Computed values

Formula & System & Theory & Remark & C_Q (e²qQ/h) of ¹¹⁵In [MHz] \\
\hline
reduced-density amorphous InGaZnO4 (ρ = 5.24 g cm⁻³) & In atom (bonded to 4 O; 3.42 Å from the defect) at interstitial H (charge -1; as H on metal; nearest metals In at 1.8 Å, Zn at 2.0 Å, Zn at 2.4 Å, Zn at 2.5 Å and In at 3.2 Å) & LAK on r2SCAN geometries & such values missed their lab check, which had only other elements; a learned potential made the glass; usually not the lowest form at this charge & 285 \\